HSE06 on r²SCAN geometries predicts that an O atom (bonded to 1 In and 2 Ga; 3.29 Å from the defect) at an O vacancy (charge +2; the missing O was bonded to 1 In, 1 Ga and 2 Zn; nearest metals Zn at 1.8 Å, Zn at 1.8 Å, Ga at 2.7 Å, In at 3.0 Å and Zn at 3.0 Å) in amorphous phase of InGaZnO$_4$ (3 K/ps quench) (remark: such values missed their lab check; a learned potential made the glass; includes a lasting rearrangement of the glass) has an oxygen-17 quadrupolar coupling C_Q of 3.83 MHz.